At the PBE level, Ta4SiC3 [P6_3/mmc] shows a volume of 12.5 Å³/atom.
According to r2SCAN+rVV10, Si2H6ClF [Pc] has a calculated band gap of 6.11 eV.
At the r²SCAN level, KOsSbO6 [Imma] shows a formation energy of -1.44 eV/atom.
At the PBE level, manganese tetraboride [P2_1/c] shows a net magnetic moment of 0.00 μB/atom.